{"formula": "wurtzite AlN", "sg": "P63mc, no. 186", "case": "germanium at the aluminum position next to germanium at the aluminum position, charge +1, spin 1/2, about Cs symmetry, nucleus: Al with 4 N at 1.88 to 1.90 Å, 6.23 Å from the atom with the most spin, mean of 2 alike", "xc": "DD-PBE0 on HSE06 geometries", "remark": "this charge is never the stable one; rough, as it's sensitive to the k-mesh; the isotropic part lacks core polarization", "isotropic ²⁷Al hyperfine coupling a [MHz]": 13.1, "axial ²⁷Al hyperfine coupling b (A∥ = a + 2b) [MHz]": 0.25}